First-principles data

When a single Ru adatom on Cu(100) with Ge in a quarter of its top layer is calculated with transition-state theory on r²SCAN+rVV10 (remark: not checked against measurements; the adatom is metastable, as it's lower once it enters or rearranges the surface; functionals disagree on its spin; the added element's arrangement is assumed), the jump rate per path along the easiest diffusion direction at 25 °C is 0.00015 s⁻¹, the jump rate per path along the easiest diffusion direction at 100 °C is 0.30 s⁻¹, the jump rate per path along the easiest diffusion direction at 250 °C is 1700 s⁻¹ and the jump rate per path along the easiest diffusion direction at 400 °C is 210000 s⁻¹.
When Pt/Pt(111), single adatom is calculated with transition-state theory on RPBE with r²SCAN+rVV10's prefactor (remark: the same calculation in r2SCAN+rVV10 missed its lab check on barriers), the jump rate per path along the easiest diffusion direction at 25 °C is 1e+07 s⁻¹, the jump rate per path along the easiest diffusion direction at 100 °C is 1.2e+08 s⁻¹, the jump rate per path along the easiest diffusion direction at 250 °C is 2e+09 s⁻¹ and the jump rate per path along the easiest diffusion direction at 400 °C is 9.5e+09 s⁻¹.
We ran transition-state theory on r²SCAN+rVV10 with PBEsol's prefactor on a lone Cu adatom on 1.5% biaxially compressed Rh(111) (remark: not checked against measurements; the slab's magnetism may be an artefact; only a scale, as the barrier is under 3 kT) and found that its jump rate per path along the easiest diffusion direction at 250 °C is 1.5e+11 s⁻¹ and its jump rate per path along the easiest diffusion direction at 400 °C is 2.7e+11 s⁻¹.
When a F adatom on Al(111) is calculated with transition-state theory on PBEsol with r²SCAN+rVV10's prefactor (remark: the same calculation in r2SCAN+rVV10 missed its lab check on barriers), the jump rate per path along the easiest diffusion direction at 25 °C is 2.6e+09 s⁻¹, the jump rate per path along the easiest diffusion direction at 100 °C is 1e+10 s⁻¹, the jump rate per path along the easiest diffusion direction at 250 °C is 5.1e+10 s⁻¹ and the jump rate per path along the easiest diffusion direction at 400 °C is 1.2e+11 s⁻¹.
We ran transition-state theory on RPBE on a lone Ru adatom on 1.5% biaxially compressed Co(0001) (remark: not checked against measurements) and found that its jump rate per path along the easiest diffusion direction at 25 °C is 2.6e+10 s⁻¹ and its jump rate per path along the easiest diffusion direction at 100 °C is 6.2e+10 s⁻¹.
We ran transition-state theory on RPBE with r²SCAN+rVV10's prefactor on a single adatom of Co on the Ru(0001) substrate capped with one pseudomorphic Pt layer (remark: not checked against measurements; the added element's arrangement is assumed) and found that its jump rate per path along the easiest diffusion direction at 25 °C is 6.7e+10 s⁻¹.
We ran transition-state theory on RPBE with r²SCAN+rVV10's prefactor on a single Cu adatom on Ta(110) with Sn in a quarter of its top layer (remark: not checked against measurements; the added element's arrangement is assumed) and found that its jump rate per path along the easiest diffusion direction at 25 °C is 2.5 s⁻¹, its jump rate per path along the easiest diffusion direction at 100 °C is 630 s⁻¹, its jump rate per path along the easiest diffusion direction at 250 °C is 330000 s⁻¹ and its jump rate per path along the easiest diffusion direction at 400 °C is 1.1e+07 s⁻¹.
We ran transition-state theory on RPBE with r²SCAN+rVV10's prefactor on a single Ir atom adsorbed on a pseudomorphic Cu single layer on Ir(111) (remark: not checked against measurements; the added element's arrangement is assumed) and found that its jump rate per path along the easiest diffusion direction at 25 °C is 7.8e+09 s⁻¹, its jump rate per path along the easiest diffusion direction at 100 °C is 2.4e+10 s⁻¹ and its jump rate per path along the easiest diffusion direction at 250 °C is 9e+10 s⁻¹.
We ran transition-state theory on rev-vdW-DF2 on a single Zn atom adsorbed on graphene (remark: the same calculation in r2SCAN+rVV10 missed its lab check on barriers; the prefactor is assumed, and may be tenfold off; only a scale, as the barrier is under 3 kT) and found that its jump rate per path along the easiest diffusion direction at 25 °C is 5.1e+12 s⁻¹, its jump rate per path along the easiest diffusion direction at 100 °C is 6.7e+12 s⁻¹, its jump rate per path along the easiest diffusion direction at 250 °C is 9.8e+12 s⁻¹ and its jump rate per path along the easiest diffusion direction at 400 °C is 1.3e+13 s⁻¹.
When one O adatom on a bare (001)-oriented surface of the tetragonal W₂N polymorph with the β-Mo₂N crystal structure is calculated with transition-state theory on RPBE with rev-vdW-DF2's prefactor (remark: the same calculation in r2SCAN+rVV10 missed its lab check on barriers; the surface is metastable, as it has a lower form), the jump rate per path along the easiest diffusion direction at 25 °C is 23 s⁻¹, the jump rate per path along the easiest diffusion direction at 100 °C is 4200 s⁻¹, the jump rate per path along the easiest diffusion direction at 250 °C is 1.6e+06 s⁻¹ and the jump rate per path along the easiest diffusion direction at 400 °C is 4.5e+07 s⁻¹.
We ran transition-state theory on RPBE with r²SCAN+rVV10's prefactor on a single Co adatom on Mo(110) with Ni in a quarter of its top layer (remark: not checked against measurements; the added element's arrangement is assumed) and found that its jump rate per path along the easiest diffusion direction at 25 °C is 3000 s⁻¹, its jump rate per path along the easiest diffusion direction at 100 °C is 210000 s⁻¹, its jump rate per path along the easiest diffusion direction at 250 °C is 2.8e+07 s⁻¹ and its jump rate per path along the easiest diffusion direction at 400 °C is 4.1e+08 s⁻¹.
When a single Co adatom on monolayer 1T-HfS2 is calculated with transition-state theory on HSE06//r²SCAN+rVV10 with r²SCAN+rVV10's prefactor (remark: the same calculation in r2SCAN+rVV10 missed its lab check on barriers; the program warned about an electronic state; may depend on the cell and k-mesh; assumes that the spin changes freely along the path), the jump rate per path along the easiest diffusion direction at 25 °C is 120000 s⁻¹, the jump rate per path along the easiest diffusion direction at 100 °C is 4.2e+06 s⁻¹, the jump rate per path along the easiest diffusion direction at 250 °C is 2.4e+08 s⁻¹ and the jump rate per path along the easiest diffusion direction at 400 °C is 2.2e+09 s⁻¹.
We ran transition-state theory on rev-vdW-DF2 on an individual Al adatom on the bare Ta-terminated (0001) face of θ-phase TaN (remark: the same calculation in r2SCAN+rVV10 missed its lab check on barriers) and found that its jump rate per path along the easiest diffusion direction at 25 °C is 4.4e+09 s⁻¹, its jump rate per path along the easiest diffusion direction at 100 °C is 1.7e+10 s⁻¹ and its jump rate per path along the easiest diffusion direction at 250 °C is 7.9e+10 s⁻¹.
When a Rh adatom on bare NiAl(110) is calculated with transition-state theory on r²SCAN+rVV10 (remark: this method missed its lab check on barriers), the jump rate per path along the easiest diffusion direction at 25 °C is 18000 s⁻¹, the jump rate per path along the easiest diffusion direction at 100 °C is 820000 s⁻¹, the jump rate per path along the easiest diffusion direction at 250 °C is 6.3e+07 s⁻¹ and the jump rate per path along the easiest diffusion direction at 400 °C is 6.9e+08 s⁻¹.
When a single Mo adatom on Ti(0001) is calculated with transition-state theory on RPBE with PBEsol's prefactor (remark: the same calculation in r2SCAN+rVV10 missed its lab check on barriers; functionals disagree on its spin), the jump rate per path along the easiest diffusion direction at 25 °C is 4.7e+09 s⁻¹, the jump rate per path along the easiest diffusion direction at 100 °C is 1.5e+10 s⁻¹ and the jump rate per path along the easiest diffusion direction at 250 °C is 6e+10 s⁻¹.
We ran transition-state theory on RPBE with r²SCAN+rVV10's prefactor on a lone Mo adatom on W-terminated WC(0001) with nothing else adsorbed (remark: the same calculation in r2SCAN+rVV10 missed its lab check on barriers) and found that its jump rate per path along the easiest diffusion direction at 25 °C is 120000 s⁻¹, its jump rate per path along the easiest diffusion direction at 100 °C is 3.5e+06 s⁻¹, its jump rate per path along the easiest diffusion direction at 250 °C is 1.6e+08 s⁻¹ and its jump rate per path along the easiest diffusion direction at 400 °C is 1.4e+09 s⁻¹.
When an adsorbed Mn monomer on the clean (0001) surface of beta-Si₃N₄ is calculated with transition-state theory on HSE06//r²SCAN+rVV10 with r²SCAN+rVV10's prefactor (remark: the same calculation in r2SCAN+rVV10 missed its lab check on barriers; the program warned about an electronic state; the surface is metastable, as it has a lower form), the jump rate per path along the easiest diffusion direction at 25 °C is 2.8e-14 s⁻¹, the jump rate per path along the easiest diffusion direction at 100 °C is 4.9e-09 s⁻¹, the jump rate per path along the easiest diffusion direction at 250 °C is 0.0045 s⁻¹ and the jump rate per path along the easiest diffusion direction at 400 °C is 9.1 s⁻¹.
When an isolated Si adatom on O-terminated TiN(111) (a full O monolayer in place of the next N layer) is calculated with transition-state theory on RPBE with r²SCAN+rVV10's prefactor (remark: the same calculation in r2SCAN+rVV10 missed its lab check on barriers; an idealized termination), the jump rate per path along the easiest diffusion direction at 25 °C is 8.8e+08 s⁻¹, the jump rate per path along the easiest diffusion direction at 100 °C is 5.2e+09 s⁻¹, the jump rate per path along the easiest diffusion direction at 250 °C is 3.9e+10 s⁻¹ and the jump rate per path along the easiest diffusion direction at 400 °C is 1.2e+11 s⁻¹.
When one Ru atom adsorbed on (2×1)-O/W(110) with 1/2 ML O at 3-fold hollow sites is calculated with transition-state theory on RPBE with r²SCAN+rVV10's prefactor (remark: the same calculation in r2SCAN+rVV10 missed its lab check on barriers; the search for paths was incomplete; the adatom is metastable, as it's lower once it enters or rearranges the surface), the jump rate per path along the easiest diffusion direction at 25 °C is 3.2e-05 s⁻¹, the jump rate per path along the easiest diffusion direction at 100 °C is 0.089 s⁻¹, the jump rate per path along the easiest diffusion direction at 250 °C is 750 s⁻¹ and the jump rate per path along the easiest diffusion direction at 400 °C is 110000 s⁻¹.